Computed values

formula, symmetry, case, functional, remark, result
+2 charge state of a peroxide created by self-trapping of holes in a-In-Ga-O (In-to-Ga ratio of 1 to 2), -, "localized within a few Å of an O site at the valence band maximum, originally coordinated by three Ga at 1.84, 1.88 and 1.96 Å", HSE06, "a learned potential made the glass; not checked against measurements, and a related check on crystals missed; a single hole may be bound too weakly; one site in one model", effective correlation energy U -0.80 eV
low-density a-InGaZnO₄ (ρ = 5.24 g/cm³), -, "Ga atom (bonded to 4 O; 3.22 Å from the defect) at interstitial H (charge +1; as a hydroxyl; nearest metals Zn at 2.6 Å, Zn at 2.6 Å, In at 2.8 Å, In at 2.9 Å and Ga at 3.2 Å)", r2SCAN, "not checked against measurements; a learned potential made the glass; without the cell's charged background, about 0.2 eV higher per unit of positive charge; with the core hole its sign may differ", initial-state Ga 1s binding-energy shift (relative to its element's mean in the defect-free film) -0.17 eV; initial-state Ga 1s binding-energy shift (relative to the same atom without the defect) -0.07 eV
Al(CH₃CH(CH₂)CH₃)2* + ScCl₃* → Al(CH₃CH(CH₂)CH₃)2Cl* + ScCl₂* on the Al/Sc-terminated Al₃Sc(111) surface, -, -, r²SCAN+rVV10//rev-vdW-DF2, the same calculation in rev-vdW-DF2 missed its lab check, activation barrier from the separately adsorbed reactants 1.14 eV
Al5 Mo1, #167, -, r²SCAN + defect scattering theory, not checked against measurements; this defect holds the excess only below a site fraction of about 9e-06 at 400 °C; may not be converged with the cell's size, "residual resistivity per at.% of excess Mo (dilute limit, with Al vacancy as the compensating defect, at the 18e Al site) 69.0 μΩ cm"
O in place of one Ni atom 5.0 Å below the Ni/Si-terminated NiSi(010) surface, -, "axes b < a < c, O relaxes off the site", rev-vdW-DF2, this method missed its lab check on pure metals, "substitution energy (O taken from gaseous H2O minus H2, Ni returned to ferromagnetic solid Ni) 2.17 eV"
"Si0.5Ge0.5(100)-(2×1), with one Cl on each dimer atom", -, "one impact of a neutral 50 eV Ar atom, incident along the normal, aimed at a point 0.1 Å from the middle of the widest gap between the top atoms, on a line that passes 1.85 Å from Ge 1.2 Å below the top and 0.23 Å from Ge 2.5 Å below the top, slab at 0 K, depths below the host's highest atom, negative above it", r²SCAN molecular dynamics, "one trajectory, not a mean", kinetic energy of the projectile (at 0.8 fs) 50.03 eV; kinetic energy of the projectile (at 5 fs) 49.98 eV; kinetic energy of the projectile (at 9.2 fs) 49.72 eV; kinetic energy of the projectile (at 13.4 fs) 49.17 eV; kinetic energy of the projectile (at 17.6 fs) 48.82 eV; kinetic energy of the projectile (at 21.9 fs) 49.02 eV
reaction Rh(acac)(cod)(g) + 63/4 O2(g) → Rh(s) + 11 CO2(g) + 2 CO(g) + 19/2 H2O(g), -, "acac: acetylacetonate, cod: 1,5-cyclooctadiene", ωB97M-V with measured sublimation enthalpies, this method missed its lab check, reaction enthalpy at 298 K -66.78 eV
α-cristobalite SiO2(101) with 4.9 single silanols per nm², -, "band of the symmetric C-H stretch of CH2 bonded to two C (one mode per cell) at the reacting site after the step O-H* + Si(nPr)(OMe)3 → O-Si(nPr)(OMe)2* + MeOH, 1.6 nm² cell", r²SCAN+rVV10, the product may have lower forms, mean length of the stretching bonds 1.095 Å; Cartesian force constant between the bond's two atoms (along the bond) 29.1 eV/Å²; share of the named motion in the band 79 %